DFT results

ScGeBiTe$_4$, two-dimensional (2D) nanosheet / r²SCAN / m$_e$*: 0.52 m_0
Co$_2$Hf$_3$Ge$_4$ (C2/m, no. 12) / r²SCAN (remark: doubtful: it includes the strain energy of another functional's geometry) / ΔH$_f$: -0.52 eV per atom
Rh$_5$Al$_3$ (Cmmm, no. 65), -1% biaxial strain in the (010) plane / HSE12 / near-Fermi-level density of states (DOS, window half-width ≈ 0.2 eV): 0.286 states/eV per atom / E(ε) − E(0): 3.666 meV per atom / mean in-plane stress σ$_∥$ (positive = tensile): -4.547 GPa
SrCa$_3$Ir$_2$Ag$_2$N$_2$ (Pmna, no. 53) / PET-MAD-S 1.6 (machine-learned potential) / ΔH$_f$: -0.58 eV per atom
PbSnS$_3$ (Cmcm, no. 63) / PET-MAD-S 1.6 (machine-learned potential) / VRH shear modulus G: 24.82 GPa / aggregate Young's modulus Y (VRH): 60.59 GPa / Poisson's ratio (Hill): 0.221 / polycrystalline longitudinal sound velocity: 3.426 km/s / transverse elastic wave velocity in the polycrystal: 2.051 km/s / Debye temperature from elastic wave velocities: 235.0 K
Sc$_3$Ti$_5$N$_8$ (R$\bar{3}$m, no. 166), -2% uniaxial strain along [1-100] / GGA-PBEsol / near-Fermi-level density of states (DOS, window half-width ≈ 0.4 eV): 0.338 states/eV per atom / E(ε) − E(0): 5.863 meV per atom / uniaxial stress σ (positive in tension): -9.262 GPa
rocksalt MgTe, -0.5% uniaxial strain along [001] / CHGNet 0.3.0 (machine-learned potential) / E(ε) − E(0): 0.071 meV per atom / uniaxial stress σ (positive in tension): -0.164 GPa
Y$_2$SeH$_4$ (R$\bar{3}$m, no. 166), on the lattice of La2SeH4 / GGA-PBEsol / avg. NN distance r$_{NN}$: 2.419 Å / average of the 7 shortest interatomic distances from the Y site: 2.409 Å
C$_6$H$_4$Br$_2$S (P2$_1$/c, no. 14), at 1.5 GPa / HSE06+D3 / theoretical minimum vertical band gap: 3.487 eV / m$_h$* (harmonic average over directions): 1.938 m_0
CdO (Fm-3m), +2% biaxial strain in the (001) plane / HSE06 (remark: doubtful) / theoretical energy band gap: 0.73 eV; vs expt.: unstrained CdO (Fm-3m): optical gap = 2.1 eV (mostly optical values, may exceed electronic gap)
CF$_4$ phase II / HSE06+D3 / theoretical energy band gap: 11.81 eV
Co5Ga6 (Immm), -2% uniaxial strain along [100] / GGA-PBEsol / volume per atom: 12.3 Å^3/atom